DFT results

Compound & Case & Method & Remark & Intrinsic activation energy of the surface step, from the adsorbed reactant [eV] \\
\hline
elementary step MoOCl4* → MoCl4* + O* on Si-terminated MoSi2(112) (tetragonal phase) at an initial O* coverage of 12.1 nm⁻² & in-plane cell area 1.24 nm² & optB88-vdW//rev-vdW-DF2 & the same calculation in rev-vdW-DF2 missed its lab check on clean surfaces' barriers; the surface itself rearranges; an adsorbed state may be short-lived; it may split as it lands; the layer has a lower arrangement that the search missed; the barrier may be too high, as the path starts above the reactants' lowest state; may include a further rebuilding of the surface & 2.72 \\